Computed values

Si5O(PO4)6 (R-3)
functional: GW (G0W0@r2SCAN)
calculated smallest direct gap: 9.77 eV
quasiparticle weight at the valence band maximum: 0.83
spectral weight of the quasiparticle peak at the CBM: 0.88

C₁₆H₂₈CoN₂O₈ (P1̄)
functional: hybrid DFT (HSE06)
calculated smallest direct gap: 4.86 eV

Na3Y3TeS8 (R-3m)
functional: hybrid DFT (HSE06)
calculated smallest direct gap: 2.65 eV
calculated Eg^SOC: 2.37 eV
calculated spin-orbit-corrected direct band-gap energy: 2.58 eV

RuHBr4 (C2/c)
functional: hybrid DFT (HSE06)
calculated smallest direct gap: 1.87 eV

AcFeN3 (C2/m)
functional: hybrid DFT (HSE06)
calculated smallest direct gap: 2.04 eV
calculated Eg^SOC: 2.00 eV

C₅H₁₀F₂N₂ (C2/c)
functional: hybrid DFT (HSE06)
calculated smallest direct gap: 6.82 eV
calculated Eg^SOC: 6.80 eV

AuBaSmTe₃ (Cmcm)
functional: hybrid DFT (HSE06)
remark: 4f levels left out
calculated smallest direct gap: 1.42 eV
calculated Eg^SOC: 0.93 eV
calculated spin-orbit-corrected direct band-gap energy: 1.23 eV

K3U2TiS6 (C2/m)
functional: hybrid DFT (HSE06)
calculated smallest direct gap: 0.58 eV

LaS₆Tl₃Y₂ (C2/m)
functional: hybrid DFT (HSE06)
calculated smallest direct gap: 2.62 eV
calculated Eg^SOC: 2.17 eV
calculated spin-orbit-corrected direct band-gap energy: 2.45 eV

PS₄Sr₆ (Cmcm)
functional: hybrid DFT (HSE06)
calculated smallest direct gap: 0.31 eV

BrCl₆Ir (C2/c)
functional: hybrid DFT (HSE06)
calculated smallest direct gap: 0.95 eV

HfHgSe₂ (R3m)
functional: hybrid DFT (HSE06)
calculated smallest direct gap: 1.02 eV
calculated Eg^SOC: 0.77 eV
calculated spin-orbit-corrected direct band-gap energy: 1.02 eV